Calculated properties

According to r2SCAN, SrNb(PO4)2 (C2/m) has an elastic constant (C44) of 60.4 GPa, an elastic constant (C55) of 40.7 GPa, an elastic constant (C66) of 38.6 GPa, an elastic constant (C15) of -16.6 GPa, an elastic constant (C25) of -24.6 GPa and an elastic constant (C35) of -8.1 GPa.

According to r2SCAN, Mg5Al (P1) has an elastic constant (C24) of -4.9 GPa, an elastic constant (C25) of 0.0 GPa, an elastic constant (C26) of 0.1 GPa, an elastic constant (C34) of 3.0 GPa, an elastic constant (C35) of -0.5 GPa and an elastic constant (C36) of -0.2 GPa.